Calculated properties

HSE06 on r2SCAN geometries run on am-InGaZnO4, O vacancy (charge +1; the missing O was bonded to 2 Ga and 1 Zn; nearest metals Ga at 1.8 Å, Ga at 1.8 Å, Zn at 2.4 Å, Ga at 3.9 Å and In at 3.9 Å) (remark: not checked against measurements; a learned potential made the glass; this form is never the stable one in HSE06) finished: standard deviation of the whole ESR pattern from In, Ga and H hyperfine splittings = 41.1 mT, standard deviation of the whole ESR pattern from In, Ga and H hyperfine splittings (without the nucleus that adds most) = 23.9 mT, participation ratio of the spin (as a share of a cell of about 170 atoms) = 0.047